{"formula": "(001)-oriented IrCo surface", "sg": "C2/m", "case": "film 12.9 angstroms in thickness", "xc": "PBEsol", "E_surf [J/m2]": 3.4}
{"formula": "TiGe2SiO8", "sg": "Pmmn", "xc": "rigid-ion Morse (force field)", "GH [GPa]": 148.6, "aggregate Young's modulus Y (VRH) [GPa]": 377.1, "largest normal-mode wavenumber at the simulation cell's Brillouin-zone center [cm^-1]": 970.5, "Hill-averaged Poisson ratio": 0.269, "polycrystalline longitudinal sound velocity [km s⁻¹]": 9.557, "transverse elastic wave velocity in the polycrystal [km s⁻¹]": 5.375}